First-principles data

Formula & Space group & System & Theory & Remark & Surface formation energy [J m⁻²] \\
\hline
γ-P3N5 & Imm2 & (100) surface & DFT (r2SCAN) & - & 1.7 \\
rhombohedral MoF3(11-26) surface & R-3c, No. 167 & - & r2SCAN+U & - & 1.0 \\
tetragonal CdAs2(110) surface & I4122, No. 98 & - & DFT (r2SCAN) & - & 0.6 \\
tetragonal BiY4Te7(001) surface & P-4m2, No. 115 & - & r2SCAN+rVV10 & - & 0.5 \\
tetragonal BaO2 & I4/mmm & (001) surface & DFT (r2SCAN) & - & 0.3 \\
orthorhombic Al2La3(101) surface & Imm2, No. 44 & - & DFT (r2SCAN) & - & 1.0 \\
orthorhombic MgLu4Ge4(121) surface & Pnma, No. 62 & - & DFT (r2SCAN) & perhaps lowered by a distortion & 1.3 \\
MgBe2Se3 & Cmc21 & (310) surface & DFT (r2SCAN) & - & 0.5 \\